Calculated properties

According to r2SCAN+rVV10, (001)-oriented polar orthorhombic Hf₀.₅Zr₀.₅O₂ (space group Pca2_1) between short-circuited titanium-terminated TiC(111) electrodes (8 cation planes thick, ordered alloy, rock-salt TiC strained to fit the film, abrupt single-domain model, polarization counted from cubic fluorite, at the interface that the polarization points away from) (remark: not checked against measurements; the film became distorted at an interface) has an areal density of O(film)–Ti(electrode) contacts of 22.7 per nm², a smallest interatomic separation between film-side O and electrode-side Ti of 2.09 Å, an interatomic distance averaged over O(film)···Ti(electrode) contacts of 2.17 Å, an areal density of Hf(film)–Ti(electrode) contacts of 11.4 per nm², a smallest interatomic separation between film-side Hf and electrode-side Ti of 2.95 Å and an interatomic distance averaged over Hf(film)···Ti(electrode) contacts of 3.37 Å.
At the r2SCAN+rVV10 level, (001)-oriented polar orthorhombic Hf₀.₅Zr₀.₅O₂ (space group Pca2_1) between short-circuited titanium-terminated TiN(111) electrodes (8 cation planes thick, ordered alloy, rock-salt TiN strained to fit the film, abrupt single-domain model, polarization counted from cubic fluorite, with 1 O added for each outermost cation at its top interface, polarized away from the top interface, at the interface that the polarization points away from) (remark: not checked against measurements; the film became distorted at an interface) shows an areal density of O(film)–Ti(electrode) contacts of 40.4 per nm², a smallest interatomic separation between film-side O and electrode-side Ti of 1.90 Å, an interatomic distance averaged over O(film)···Ti(electrode) contacts of 2.17 Å, an areal density of Hf(film)–Ti(electrode) contacts of 13.9 per nm², a smallest interatomic separation between film-side Hf and electrode-side Ti of 3.11 Å and an interatomic distance averaged over Hf(film)···Ti(electrode) contacts of 3.54 Å.